DFT results

Formula  Case  Functional  Remark  Result
bixbyite Y2O3  Ru(Y) defect, on the 8a site with 6 O neighbours at a mean 2.28 Å  DD-RSH-CAM  -  Ru–O nearest-neighbour bond length for charge -5 2.06 Å; Ru displacement from the ideal lattice site, charge state -5 1.32 Å
OH adsorbed at the bare (101) facet of anatase-phase TiO2  coverage 0.86 per nm², intact  ωB97M-V//r2SCAN+rVV10  not checked against measurements  adsorption energy, negative when adsorption is favourable -0.65 eV